DFT results

## ferroelectric LiTaO₃ in R3c, germanium on the oxygen site, 1-in-24 replacement
r2SCAN+D3(BJ) results
ΔE_sub: 9.85 eV

## cubic Ta₃Ru in Fm3̄m, (110)-oriented surface, d_slab = 9.0 Å
r2SCAN+SOC results
remark: doubtful: it includes the strain energy of another functional's geometry
γ_surf: 2.77 J m⁻²